Relaxed structures from a DFT study of interstitial Pd in HfZrO4 (P-1)

They can include metastable forms and reference structures, such as a clean host or a free molecule. Learned potentials proposed many of the starting structures, and made any amorphous part.

A periodic cell (Hf24O96PdZr24), relaxed in r2SCAN with forces of up to 0.12 eV/Å left:
145
Lattice="4.2063 -10.4216 -5.2528 -4.2767 -10.3946 5.2606 -6.9153 -0.0147 -10.4522" pbc="T T T"
Zr -3.595 -10.668 -14.161
O -2.532 -9.061 -12.965
O -4.316 -6.1 -12.253
O -4.325 -11.318 -12.245
Zr -0.931 -10.231 -12.001
Hf -3.152 -12.835 -11.539
Hf -3.139 -7.607 -11.549
O -4.858 -8.687 -11.259
O -4.862 -13.92 -11.243
O -6.79 -16.915 -10.573
O -6.71 -11.708 -10.555
O -1.578 -11.708 -10.586
O -6.692 -6.503 -10.56
O -6.665 -1.3 -10.545
O -2.041 -9.154 -10.358
O -4.123 -17.091 -9.799
O -3.899 -12.163 -9.65
O -3.883 -6.969 -9.644
Hf -5.779 -18.418 -9.412
Hf -5.607 -8.039 -9.359
Hf -0.477 -8.044 -9.38
Hf -5.603 -2.859 -9.353
Hf -5.614 -13.247 -9.349
Zr -7.882 -15.839 -8.915
Zr -2.69 -15.828 -8.884
Zr -7.83 -10.644 -8.911
Zr -2.704 -10.646 -8.943
Zr -2.689 -5.453 -8.937
Zr -7.825 -5.444 -8.935
O -4.437 -9.55 -8.656
O 0.699 -9.551 -8.672
O -4.436 -4.376 -8.656
O -4.422 -14.699 -8.59
O -1.115 -11.768 -7.969
O -1.104 -6.577 -7.962
O -6.299 -16.967 -7.945
O -6.25 -11.78 -7.944
O -6.241 -6.576 -7.94
O -6.246 -1.416 -7.92
O -6.768 -14.273 -7.712
O -1.605 -14.243 -7.722
O -6.748 -9.055 -7.714
O -1.61 -9.063 -7.737
O -6.734 -3.888 -7.702
O -8.574 -6.121 -7.07
O -8.543 -11.29 -6.97
O -3.412 -11.289 -7.015
O 1.711 -11.289 -7.034
O -3.407 -6.093 -7.011
O -3.372 -16.379 -6.897
Zr -0.032 -10.203 -6.757
Zr -5.165 -15.39 -6.714
Zr -5.148 -10.206 -6.738
Zr -5.135 -5.001 -6.727
Hf -7.395 -12.838 -6.306
Hf -2.257 -12.804 -6.304
Hf -7.385 -7.575 -6.317
Hf -2.238 -7.607 -6.309
Hf -2.228 -17.967 -6.215
O 1.144 -8.672 -6.053
O -3.973 -19.101 -6.008
O -9.129 -13.888 -6.01
O -3.986 -13.851 -6.007
O -9.104 -8.653 -5.993
O -3.951 -8.674 -6.023
O -3.942 -3.467 -6.035
O -5.833 -16.912 -5.321
O -0.668 -16.873 -5.29
O -5.825 -11.738 -5.333
O -0.686 -11.693 -5.34
O -5.827 -6.51 -5.317
O -0.672 -6.488 -5.342
O -6.296 -14.366 -5.094
O -1.164 -14.33 -5.102
O -6.234 -9.218 -5.138
O -1.158 -9.141 -5.113
O -6.247 -3.94 -5.089
O -1.136 -3.926 -5.116
O -3.015 -17.367 -4.361
O -8.114 -12.266 -4.38
O -3.007 -12.151 -4.399
O 2.129 -12.156 -4.425
O 2.13 -6.968 -4.427
O -2.992 -6.943 -4.409
O -2.972 -1.735 -4.423
Hf -4.723 -13.236 -4.12
Hf 0.407 -13.224 -4.14
Hf -4.707 -8.014 -4.119
Hf 0.413 -8.035 -4.14
Hf -4.684 -2.814 -4.126
Zr -1.822 -15.822 -3.682
Zr -6.971 -10.735 -3.729
Zr -1.813 -10.635 -3.699
Zr -1.795 -5.428 -3.702
O -8.911 -9.814 -3.543
O -3.562 -14.743 -3.41
O 1.565 -14.743 -3.437
O 1.584 -9.552 -3.439
O -3.531 -9.533 -3.411
O -3.506 -4.309 -3.414
Pd -7.557 -8.113 -3.275
O -0.255 -16.977 -2.712
O -5.365 -11.777 -2.711
O -0.229 -11.774 -2.722
O -0.211 -6.57 -2.731
O -5.227 -6.504 -2.659
O -0.747 -19.466 -2.487
O -5.876 -14.26 -2.471
O -0.731 -14.263 -2.48
O -0.716 -9.059 -2.491
O -0.7 -3.841 -2.497
O -5.8 -9.041 -2.437
O -2.559 -16.47 -1.768
O -7.663 -11.27 -1.775
O -2.527 -11.285 -1.771
O -2.488 -6.057 -1.766
Zr -4.293 -15.384 -1.489
Zr 0.851 -15.402 -1.518
Zr -4.246 -10.184 -1.492
Zr 0.867 -10.195 -1.514
Zr -4.23 -4.968 -1.487
Zr 0.87 -4.991 -1.522
Hf -1.423 -18.007 -1.096
Hf -6.498 -12.792 -1.053
Hf -1.364 -12.8 -1.066
Hf -1.348 -7.597 -1.079
Hf -1.326 -2.38 -1.077
O -3.09 -13.864 -0.783
O -3.063 -8.668 -0.777
O -3.041 -3.439 -0.784
O -4.926 -11.675 -0.085
O -0.354 -19.551 0.105
O -0.272 -14.34 0.129
O -0.259 -9.136 0.124
O -0.25 -3.927 0.119
O -5.371 -9.114 0.168
O -2.114 -12.148 0.838
O -2.093 -6.95 0.817
Hf -3.844 -13.21 1.115
Hf -3.803 -8.016 1.135
Zr -6.053 -10.616 1.561
O -2.685 -14.732 1.816
O -2.642 -9.533 1.836
O -4.462 -11.748 2.536
Zr -3.364 -10.183 3.753

A periodic cell (Hf24O96PdZr24, charge -2), relaxed in r2SCAN:
145
Lattice="4.2063 -10.4216 -5.2528 -4.2767 -10.3946 5.2606 -6.9153 -0.0147 -10.4522" pbc="T T T"
Zr -3.561 -10.643 -14.206
O -2.539 -9.078 -12.969
O -4.352 -11.306 -12.259
O -4.33 -6.108 -12.263
Zr -0.899 -10.172 -12.102
Hf -3.181 -12.834 -11.55
Hf -3.142 -7.628 -11.566
O -4.912 -13.9 -11.268
O -4.883 -8.684 -11.282
O -6.777 -16.881 -10.582
O -6.738 -11.706 -10.562
O -1.599 -11.705 -10.585
O -6.715 -6.518 -10.581
O -2.09 -9.143 -10.361
O -3.974 -17.228 -9.796
O -3.932 -12.167 -9.657
O -3.895 -6.988 -9.657
Hf -5.564 -18.534 -9.386
Hf -5.653 -13.238 -9.361
Hf -5.625 -8.055 -9.382
Hf -0.506 -8.083 -9.352
Hf -5.594 -2.948 -9.341
Zr -2.756 -15.856 -8.974
Zr -2.717 -10.657 -8.975
Zr -2.692 -5.477 -8.959
Zr -7.863 -15.872 -8.933
Zr -7.87 -10.65 -8.917
Zr -7.856 -5.456 -8.948
O -4.459 -9.562 -8.677
O -4.479 -4.481 -8.686
O -4.475 -14.728 -8.648
O 0.694 -9.547 -8.6
O -1.14 -11.784 -7.978
O -6.263 -6.61 -7.965
O -1.123 -6.581 -7.958
O -6.304 -16.993 -7.95
O -6.274 -11.781 -7.947
O -6.33 -1.522 -7.885
O -6.79 -14.269 -7.71
O -1.65 -14.268 -7.745
O -6.765 -9.086 -7.723
O -1.637 -9.08 -7.732
O -6.748 -3.939 -7.716
O 1.662 -11.324 -7.057
O -8.56 -6.055 -7.063
O -3.477 -16.504 -7.038
O -8.598 -11.327 -7.004
O -3.441 -11.298 -7.037
O -3.411 -6.104 -7.022
Zr -5.203 -15.422 -6.753
Zr -5.171 -10.193 -6.747
Zr -0.042 -10.205 -6.744
Zr -5.152 -5.019 -6.739
Hf -2.413 -18.092 -6.373
Hf -7.398 -12.826 -6.275
Hf -2.291 -12.818 -6.329
Hf -7.394 -7.568 -6.341
Hf -2.243 -7.609 -6.321
O 1.119 -8.658 -6.057
O -9.163 -8.523 -6.139
O -3.974 -3.465 -6.073
O -9.145 -13.877 -6.01
O -4.008 -13.881 -6.044
O -3.958 -8.682 -6.043
O -3.963 -19.249 -5.793
O -0.776 -16.947 -5.4
O -0.72 -11.717 -5.354
O -5.79 -6.484 -5.355
O -0.692 -6.483 -5.351
O -5.846 -16.934 -5.328
O -5.817 -11.663 -5.34
O -6.287 -14.401 -5.128
O -1.209 -14.367 -5.13
O -6.277 -9.079 -5.113
O -1.169 -9.148 -5.117
O -6.287 -3.932 -5.109
O -1.16 -3.929 -5.135
O 2.086 -6.919 -4.455
O -3.083 -17.359 -4.438
O -3.034 -12.171 -4.422
O 2.068 -12.167 -4.446
Pd -9.222 -10.812 -4.392
O -2.994 -6.953 -4.427
O -3.001 -1.747 -4.447
Hf 0.381 -13.246 -4.157
O -7.911 -12.498 -4.248
Hf 0.41 -8.036 -4.153
Hf -4.724 -2.807 -4.153
Hf -4.773 -13.225 -4.143
Hf -4.696 -8.017 -4.14
Zr -1.881 -15.864 -3.741
Zr -1.825 -10.656 -3.72
Zr -1.817 -5.424 -3.718
Zr -6.867 -10.507 -3.625
O 1.539 -14.756 -3.466
O 1.577 -9.535 -3.454
O -3.559 -4.34 -3.451
O -3.599 -14.736 -3.438
O -3.526 -9.551 -3.448
O -8.226 -8.791 -2.93
O -0.281 -16.97 -2.766
O -5.391 -6.566 -2.765
O -5.33 -11.782 -2.696
O -0.242 -11.786 -2.736
O -0.24 -6.567 -2.74
O -0.804 -19.447 -2.536
O -5.904 -14.269 -2.495
O -0.763 -14.271 -2.502
O -5.725 -9.063 -2.461
O -0.735 -9.063 -2.507
O -0.73 -3.863 -2.514
O -2.594 -16.479 -1.813
O -7.662 -11.256 -1.788
O -2.523 -11.297 -1.793
O -2.556 -6.099 -1.81
Zr -4.303 -15.385 -1.512
Zr 0.821 -15.407 -1.532
Zr -4.238 -10.211 -1.486
Zr 0.861 -10.202 -1.542
Zr -4.307 -5.017 -1.524
Zr 0.865 -4.995 -1.543
Hf -1.405 -17.999 -1.089
Hf -6.522 -12.791 -1.095
Hf -1.372 -12.815 -1.083
Hf -1.366 -7.603 -1.096
Hf -1.398 -2.408 -1.1
O -3.109 -13.87 -0.799
O -3.072 -8.682 -0.8
O -3.104 -3.502 -0.807
O 0.092 -1.324 -0.178
O -4.949 -11.7 -0.103
O -0.458 -19.469 0.057
O -0.307 -14.327 0.125
O -5.407 -9.154 0.124
O -0.284 -9.141 0.111
O -0.266 -3.96 0.102
O -2.148 -12.145 0.809
O -2.141 -6.948 0.789
Hf -3.862 -13.217 1.103
Hf -3.868 -8.022 1.081
Zr -6.083 -10.626 1.536
O -2.69 -14.727 1.813
O -2.684 -9.533 1.794
O -4.516 -11.755 2.495
Zr -3.425 -10.134 3.732

A periodic cell (Hf24O96PdZr24, charge -4), relaxed in r2SCAN:
145
Lattice="4.2063 -10.4216 -5.2528 -4.2767 -10.3946 5.2606 -6.9153 -0.0147 -10.4522" pbc="T T T"
Zr -3.511 -10.642 -14.189
O -2.119 -11.955 -13.066
O -2.54 -9.075 -12.962
O -4.347 -11.301 -12.239
O -4.313 -6.093 -12.247
Zr -0.874 -10.204 -12.126
Hf -3.116 -7.63 -11.564
Hf -3.183 -12.83 -11.515
O -4.866 -8.677 -11.277
O -4.922 -13.885 -11.249
O -6.766 -16.863 -10.576
O -6.73 -11.702 -10.563
O -6.699 -6.503 -10.575
O -1.598 -11.7 -10.544
O -2.08 -14.336 -10.347
O -2.099 -9.128 -10.339
O -3.964 -17.223 -9.799
O -3.889 -6.983 -9.651
O -3.94 -12.154 -9.632
Hf -5.545 -18.546 -9.411
Hf -5.617 -8.053 -9.378
Hf -0.503 -8.081 -9.354
Hf -5.665 -13.225 -9.33
Hf -5.588 -2.909 -9.308
Zr -2.752 -15.851 -8.969
Zr -2.717 -10.645 -8.951
Zr -2.691 -5.465 -8.955
Zr -7.845 -15.854 -8.915
Zr -7.867 -10.658 -8.948
Zr -7.84 -5.441 -8.941
O -4.46 -9.548 -8.656
O -4.483 -4.485 -8.673
O -4.469 -14.715 -8.645
O 0.698 -9.541 -8.594
O -1.129 -11.773 -7.959
O -6.252 -6.611 -7.96
O -1.119 -6.579 -7.954
O -6.295 -16.982 -7.945
O -6.263 -11.742 -7.93
O -1.64 -14.255 -7.74
O -6.776 -14.228 -7.696
O -6.791 -9.088 -7.736
O -1.629 -9.075 -7.721
O -6.744 -3.932 -7.698
O -8.694 -11.447 -7.219
O -8.533 -6.009 -7.05
O -3.476 -16.494 -7.038
O -3.439 -11.295 -7.024
O 1.67 -11.309 -7.043
O -3.405 -6.098 -7.013
Zr -5.21 -15.396 -6.744
Zr -5.206 -10.192 -6.723
Zr -0.03 -10.196 -6.736
Zr -5.143 -5.003 -6.727
Hf -2.419 -18.09 -6.377
Hf -2.289 -12.808 -6.318
Hf -7.382 -7.565 -6.345
Hf -2.244 -7.605 -6.309
Hf -7.418 -12.721 -6.2
O -9.186 -8.454 -6.21
O -3.968 -3.454 -6.059
O -9.133 -13.857 -5.965
O -3.985 -13.892 -6.032
O -3.939 -8.686 -6.031
O 1.14 -8.651 -6.048
O -3.963 -19.231 -5.788
O -0.77 -16.942 -5.397
O -5.837 -16.925 -5.323
O -5.708 -11.713 -5.305
O -0.705 -11.71 -5.35
O -0.679 -6.481 -5.344
O -5.778 -6.449 -5.345
O -6.28 -14.4 -5.113
O -1.196 -14.367 -5.128
O -1.151 -9.14 -5.114
O -6.256 -9 -5.136
O -1.142 -3.927 -5.121
Pd -9.186 -10.782 -4.476
O -3.074 -17.355 -4.432
O -2.997 -12.19 -4.404
O 2.069 -12.162 -4.435
O -2.984 -6.944 -4.419
O 2.101 -6.901 -4.446
O -2.985 -1.752 -4.422
Hf 0.394 -13.24 -4.158
O -7.892 -12.522 -4.163
Hf -4.77 -13.215 -4.126
Hf -4.7 -8.026 -4.135
Hf 0.431 -8.028 -4.147
Hf -4.716 -2.792 -4.141
Zr -1.869 -15.866 -3.735
Zr -1.817 -10.649 -3.718
Zr -1.805 -5.42 -3.707
Zr -6.913 -10.502 -3.637
O 1.547 -14.75 -3.463
O -3.583 -14.748 -3.43
O -3.503 -9.547 -3.442
O 1.596 -9.521 -3.445
O -3.546 -4.333 -3.443
O -8.23 -8.769 -2.925
O -0.259 -16.966 -2.758
O -5.386 -6.548 -2.764
O -5.301 -11.79 -2.669
O -0.229 -11.78 -2.733
O -0.225 -6.558 -2.731
O -0.799 -19.445 -2.542
O -5.896 -14.274 -2.481
O -0.751 -14.272 -2.502
O -5.705 -9.037 -2.46
O -0.726 -9.05 -2.514
O -0.715 -3.862 -2.496
O -2.579 -16.49 -1.807
O -2.515 -11.29 -1.804
O -2.547 -6.089 -1.805
O -7.618 -11.236 -1.726
Zr -4.291 -15.393 -1.512
Zr 0.834 -15.401 -1.524
Zr -4.242 -10.202 -1.495
Zr 0.878 -10.188 -1.548
Zr -4.305 -5.012 -1.522
Zr 0.89 -4.967 -1.517
Hf -1.373 -18.008 -1.081
Hf -6.501 -12.778 -1.086
Hf -1.369 -12.809 -1.096
Hf -1.353 -7.592 -1.093
Hf -1.387 -2.393 -1.087
O -3.1 -13.883 -0.805
O -3.064 -8.666 -0.812
O -3.097 -3.494 -0.807
O -4.934 -11.692 -0.09
O 0.094 -1.338 -0.146
O -0.438 -19.459 0.077
O -0.309 -14.314 0.133
O -5.405 -9.146 0.12
O -0.268 -9.121 0.086
O -0.265 -3.947 0.117
O -2.163 -12.133 0.733
O -2.126 -6.933 0.791
Hf -3.849 -13.209 1.105
Hf -3.858 -8.02 1.08
Zr -6.07 -10.616 1.541
O -2.669 -9.517 1.743
O -2.67 -14.703 1.836
O -4.532 -11.763 2.492
Zr -3.364 -10.16 3.701

A periodic cell (Hf24O96PdZr24, charge -3, atomic moments summing to 0.8 μB), relaxed in r2SCAN with forces of up to 0.11 eV/Å left:
145
Lattice="4.2063 -10.4216 -5.2528 -4.2767 -10.3946 5.2606 -6.9153 -0.0147 -10.4522" pbc="T T T"
Zr -3.541 -10.647 -14.197
O -2.546 -9.087 -12.968
O -4.352 -11.312 -12.252
O -4.327 -6.116 -12.257
Zr -0.872 -10.198 -12.124
Hf -3.129 -7.641 -11.565
Hf -3.179 -12.837 -11.535
O -4.916 -13.902 -11.261
O -4.877 -8.69 -11.279
O -6.778 -16.882 -10.58
O -6.737 -11.712 -10.562
O -1.598 -11.712 -10.562
O -6.712 -6.523 -10.578
O -2.098 -9.138 -10.347
O -3.972 -17.222 -9.8
O -3.896 -6.991 -9.654
O -3.936 -12.167 -9.647
Hf -5.556 -18.536 -9.394
Hf -5.655 -13.241 -9.352
Hf -5.621 -8.062 -9.38
Hf -0.506 -8.094 -9.349
Hf -5.595 -2.922 -9.335
Zr -2.753 -15.859 -8.974
Zr -2.714 -10.657 -8.966
Zr -2.695 -5.481 -8.956
Zr -7.861 -15.878 -8.925
Zr -7.867 -10.659 -8.927
Zr -7.851 -5.457 -8.944
O -4.458 -9.565 -8.667
O -4.479 -4.478 -8.682
O -4.476 -14.729 -8.644
O 0.699 -9.549 -8.586
O -1.135 -11.786 -7.966
O -6.261 -6.616 -7.965
O -1.125 -6.588 -7.953
O -6.303 -16.994 -7.946
O -6.266 -11.779 -7.947
O -6.328 -1.53 -7.852
O -6.789 -14.267 -7.701
O -1.649 -14.269 -7.741
O -6.769 -9.095 -7.731
O -1.635 -9.087 -7.724
O -6.748 -3.94 -7.711
O -8.611 -11.369 -7.07
O -8.555 -6.045 -7.061
O -3.477 -16.502 -7.034
O -3.441 -11.303 -7.03
O 1.664 -11.327 -7.043
O -3.415 -6.112 -7.02
Zr -5.204 -15.422 -6.746
Zr -5.182 -10.201 -6.735
Zr -0.039 -10.211 -6.736
Zr -5.151 -5.015 -6.736
Hf -2.424 -18.099 -6.375
Hf -7.401 -12.814 -6.261
Hf -2.293 -12.822 -6.323
Hf -7.387 -7.575 -6.341
Hf -2.246 -7.615 -6.314
O -9.17 -8.499 -6.161
O -3.97 -3.471 -6.06
O -9.145 -13.88 -6.001
O -4.003 -13.889 -6.038
O -3.949 -8.701 -6.035
O 1.124 -8.663 -6.05
O -3.957 -19.26 -5.775
O -0.786 -16.959 -5.402
O -5.785 -6.472 -5.353
O -5.844 -16.937 -5.325
O -5.797 -11.692 -5.344
O -0.72 -11.724 -5.348
O -0.691 -6.494 -5.347
O -6.285 -14.408 -5.12
O -1.21 -14.376 -5.127
O -1.165 -9.155 -5.113
O -6.283 -9.048 -5.134
O -6.289 -3.93 -5.102
O -1.152 -3.944 -5.126
O 2.088 -6.922 -4.45
O -3.089 -17.358 -4.434
O -3.027 -12.182 -4.416
O 2.059 -12.169 -4.439
Pd -9.219 -10.768 -4.44
O -2.998 -6.962 -4.424
O -2.988 -1.767 -4.418
Hf 0.382 -13.251 -4.154
O -7.919 -12.501 -4.245
Hf -4.779 -13.22 -4.134
Hf -4.71 -8.04 -4.138
Hf 0.414 -8.043 -4.148
Hf -4.721 -2.807 -4.145
Zr -1.883 -15.872 -3.739
Zr -1.826 -10.661 -3.713
Zr -1.82 -5.436 -3.712
Zr -6.911 -10.502 -3.599
O 1.539 -14.759 -3.462
O 1.581 -9.539 -3.45
O -3.597 -14.741 -3.431
O -3.517 -9.558 -3.44
O -3.559 -4.349 -3.443
O -8.226 -8.757 -2.906
O -0.278 -16.973 -2.767
O -5.396 -6.566 -2.77
O -5.311 -11.797 -2.678
O -0.24 -11.793 -2.731
O -0.24 -6.573 -2.735
O -0.805 -19.451 -2.536
O -5.905 -14.28 -2.489
O -0.763 -14.279 -2.498
O -0.733 -9.067 -2.507
O -0.729 -3.873 -2.506
O -5.713 -9.051 -2.448
O -2.592 -16.491 -1.81
O -2.519 -11.303 -1.789
O -2.559 -6.108 -1.807
O -7.626 -11.259 -1.719
Zr -4.301 -15.397 -1.511
Zr 0.825 -15.412 -1.53
Zr -4.245 -10.219 -1.486
Zr 0.867 -10.205 -1.544
Zr -4.312 -5.027 -1.522
Zr 0.871 -4.997 -1.532
Hf -1.396 -18.012 -1.085
Hf -6.505 -12.8 -1.081
Hf -1.373 -12.822 -1.083
Hf -1.365 -7.608 -1.092
Hf -1.399 -2.415 -1.09
O -3.108 -13.883 -0.796
O -3.069 -8.688 -0.799
O -3.107 -3.512 -0.802
O 0.086 -1.354 -0.154
O -4.937 -11.711 -0.087
O -0.458 -19.472 0.066
O -0.307 -14.332 0.132
O -5.406 -9.165 0.13
O -0.278 -9.142 0.104
O -0.268 -3.967 0.108
O -2.151 -12.154 0.796
O -2.141 -6.946 0.788
Hf -3.86 -13.227 1.109
Hf -3.867 -8.032 1.082
Zr -6.078 -10.633 1.545
O -2.685 -14.731 1.823
O -2.675 -9.532 1.777
O -4.52 -11.769 2.503
Zr -3.408 -10.156 3.723

A periodic cell (Hf24O96PdZr24, charge -1, atomic moments summing to 0.8 μB), relaxed in r2SCAN with forces of up to 0.11 eV/Å left:
145
Lattice="4.2063 -10.4216 -5.2528 -4.2767 -10.3946 5.2606 -6.9153 -0.0147 -10.4522" pbc="T T T"
Zr -3.583 -10.665 -14.163
O -2.537 -9.048 -12.966
O -4.319 -6.095 -12.252
O -4.314 -11.312 -12.243
Zr -0.931 -10.221 -12.01
Hf -3.142 -12.838 -11.537
Hf -3.136 -7.6 -11.549
O -4.855 -8.682 -11.258
O -4.857 -13.916 -11.244
O -6.813 -16.907 -10.584
O -6.705 -11.704 -10.554
O -1.573 -11.701 -10.589
O -6.684 -6.5 -10.563
O -6.66 -1.298 -10.547
O -2.047 -9.148 -10.358
O -4.177 -17.005 -9.893
O -3.894 -12.158 -9.65
O -3.882 -6.964 -9.642
Hf -5.784 -18.386 -9.43
Hf -5.605 -8.038 -9.354
Hf -0.469 -8.043 -9.378
Hf -5.587 -2.85 -9.353
Hf -5.607 -13.246 -9.343
Zr -2.709 -15.877 -8.874
Zr -7.882 -15.829 -8.916
Zr -7.826 -10.637 -8.909
Zr -2.699 -10.643 -8.945
Zr -7.818 -5.443 -8.948
Zr -2.683 -5.45 -8.935
O -4.433 -9.545 -8.656
O 0.705 -9.548 -8.661
O -4.431 -4.373 -8.655
O -4.428 -14.687 -8.576
O -1.111 -11.766 -7.973
O -1.101 -6.573 -7.961
O -6.305 -16.947 -7.949
O -6.245 -11.772 -7.942
O -6.235 -6.569 -7.941
O -6.245 -1.42 -7.917
O -6.779 -14.257 -7.708
O -1.598 -14.242 -7.722
O -6.746 -9.05 -7.716
O -1.608 -9.061 -7.735
O -6.732 -3.888 -7.706
O -8.581 -6.135 -7.121
O -8.54 -11.283 -6.971
O -3.406 -11.282 -7.015
O 1.716 -11.287 -7.032
O -3.404 -6.09 -7.009
O -3.37 -16.363 -6.881
Zr -0.031 -10.203 -6.759
Zr -5.162 -15.379 -6.717
Zr -5.146 -10.196 -6.732
Zr -5.138 -4.998 -6.721
Hf -2.236 -17.997 -6.27
Hf -7.387 -12.823 -6.293
Hf -2.256 -12.805 -6.31
Hf -7.39 -7.562 -6.307
Hf -2.24 -7.604 -6.303
O 1.146 -8.673 -6.053
O -3.973 -19.125 -5.974
O -9.122 -13.88 -6.011
O -3.988 -13.837 -6.006
O -3.947 -8.673 -6.021
O -9.113 -8.644 -6.006
O -3.934 -3.466 -6.036
O -5.832 -16.909 -5.322
O -0.67 -16.883 -5.302
O -5.815 -11.721 -5.326
O -0.678 -11.697 -5.345
O -5.818 -6.516 -5.325
O -0.665 -6.487 -5.343
O -6.292 -14.36 -5.09
O -1.162 -14.332 -5.102
O -6.239 -9.199 -5.141
O -1.147 -9.142 -5.116
O -6.244 -3.941 -5.096
O -1.128 -3.926 -5.117
O -3.014 -17.371 -4.375
O -8.104 -12.258 -4.375
O -2.995 -12.157 -4.398
O 2.135 -12.152 -4.426
O 2.128 -6.962 -4.427
O -2.987 -6.942 -4.408
O -2.972 -1.734 -4.421
Hf -4.72 -13.228 -4.118
Hf 0.414 -13.229 -4.142
Hf -4.717 -8.016 -4.1
Hf 0.418 -8.034 -4.14
Hf -4.69 -2.823 -4.127
Zr -1.825 -15.837 -3.699
Zr -6.957 -10.704 -3.702
Zr -1.802 -10.637 -3.705
Zr -1.796 -5.429 -3.703
O -8.948 -9.839 -3.57
O -3.56 -14.741 -3.413
O 1.576 -14.736 -3.44
O 1.593 -9.55 -3.441
O -3.495 -9.538 -3.425
O -3.499 -4.305 -3.417
Pd -7.651 -8.151 -3.284
O -0.254 -16.977 -2.721
O -5.348 -11.785 -2.698
O -0.205 -11.779 -2.724
O -0.202 -6.566 -2.734
O -5.182 -6.503 -2.654
O -0.744 -19.466 -2.488
O -5.874 -14.262 -2.467
O -0.72 -14.27 -2.479
O -0.702 -9.059 -2.492
O -0.695 -3.835 -2.5
O -5.688 -9.077 -2.428
O -2.563 -16.475 -1.779
O -7.659 -11.261 -1.768
O -2.496 -11.299 -1.779
O -2.473 -6.05 -1.767
Zr -4.29 -15.382 -1.493
Zr 0.87 -15.406 -1.517
Zr -4.214 -10.197 -1.48
Zr 0.877 -10.195 -1.514
Zr -4.235 -4.974 -1.489
Zr 0.873 -4.982 -1.522
Hf -1.426 -18.006 -1.104
Hf -6.495 -12.787 -1.053
Hf -1.346 -12.808 -1.068
Hf -1.341 -7.592 -1.085
Hf -1.324 -2.379 -1.076
O -3.079 -13.869 -0.781
O -3.044 -8.67 -0.776
O -3.034 -3.44 -0.784
O -4.92 -11.685 -0.077
O -0.361 -19.547 0.099
O -0.264 -14.336 0.134
O -0.253 -9.134 0.124
O -0.241 -3.92 0.113
O -5.361 -9.122 0.171
O -2.108 -12.145 0.837
O -2.091 -6.945 0.801
Hf -3.841 -13.206 1.114
Hf -3.806 -8.011 1.124
Zr -6.051 -10.615 1.557
O -2.684 -14.726 1.819
O -2.642 -9.531 1.833
O -4.459 -11.745 2.538
Zr -3.362 -10.178 3.756
